r2SCAN+rVV10 predicts that a surface F atom (bonded to Hf; 1.8 Å below the adsorbate-free surface's top heavy atom) beside intact adsorbed Mo(CO)6 on amorphous HfO2 with 6.7 F atoms/nm² (adsorbed at an areal density of 0.84/nm²) (remark: one small patch, and a learned potential made the glass; the surface is metastable, as it has a lower form) has a bond length d(F-Hf) of 1.96 Å.